Simulation summary

MgMoN<sub>2</sub> (space group #194), substitutional Te on the Mg site (TeMg), 1 of 8 replaced; SG4; computed energy separation between the highest filled and lowest empty states: 0.000 eV
wurtzite indium(III) antimonide, substitutional Ir on the In site (IrIn), 12.5% Ir doping; TASK; computed energy separation between the highest filled and lowest empty states: 0.000 eV
In6NPAs4 (space group C2), neutral As vacancy (site 2 of 4), 36-atom cell; DFT-HSE06; computed energy separation between the highest filled and lowest empty states: 0.000 eV
GeBiTe<sub>3</sub> (space group #2), substitutional Al on the Ge site (AlGe), 1 of 6 replaced; DFT-PBEsol; computed energy separation between the highest filled and lowest empty states: 0.000 eV
TaSSe, substitutional As on the S site (AsS) in a sheet, 1 of 12 replaced; DFT-PBEsol; computed energy separation between the highest filled and lowest empty states: 0.000 eV
monoclinic Sr₂ScRuO₆ (space group C2/m, monoclinic), neutral Sc antisite on the Sr site (ScSr), supercell size: 30 atoms; DFT-HSE06 (remark: not the ground state); computed energy separation between the highest filled and lowest empty states: 0.000 eV; total spin moment m<sub>s</sub> of the cell: 8 μ_B; maximum site-projected spin moment: 1.775 μ_B
Ga<sub>4</sub>PAsSb<sub>2</sub> (space group #25), neutral Sb vacancy defect (VSb), 32-atom host supercell; DFT (LDA); computed energy separation between the highest filled and lowest empty states: 0.000 eV
Ag<sub>3</sub>TaSe<sub>2</sub>Te<sub>2</sub> (space group #35), substitutional Br on the Te site (BrTe), 1 of 8 replaced; LC-ωPBE; computed energy separation between the highest filled and lowest empty states: 6.225 eV; total spin moment m<sub>s</sub> of the cell: 1 μ_B; maximum site-projected spin moment: 0.612 μ_B
SrWO4 (space group C2/c), Au substituting for W, 1 in 4; evGW0@r2SCAN; computed energy separation between the highest filled and lowest empty states: 1.903 eV
RbNa<sub>2</sub>Cu<sub>3</sub>P<sub>2</sub> (space group #166), neutral native P interstitial (P<sub>i</sub>), 32-atom host supercell; DFT (LDA); computed energy separation between the highest filled and lowest empty states: 0.000 eV
delafossite silver indium oxide, substitutional vanadium on the In site, 1 of 7 replaced; DFT-HSE06; computed energy separation between the highest filled and lowest empty states: 1.312 eV; total spin moment m<sub>s</sub> of the cell: 1.999 μ_B; maximum site-projected spin moment: 1.870 μ_B
Zn4SSeTe2 (space group R3m), Br substituting for Se (site 2 of 2), 1 in 6; DFT-HSE06; computed energy separation between the highest filled and lowest empty states: 0.000 eV